DFT results

Compound & Symmetry & Functional & D(E) averaged from about 0.2 eV below to about 0.2 eV above E$_F$ [states/eV per atom] \\
\hline
tetragonal Y$_5$SiSe$_4$ & I4/m, #87 & hybrid DFT (HSE06) & 0.372 \\